{"formula": "Cu substituting for Ta at the (11-21) twin boundary in WC-type TaN", "case": "substituting on the most open Ta site, one solute atom per 0.66 nm²", "xc": "r2SCAN", "remark": "not checked against measurements", "segregation energy relative to a substitutional site in bulk TaN (negative = favorable segregation) [eV]": -1.50}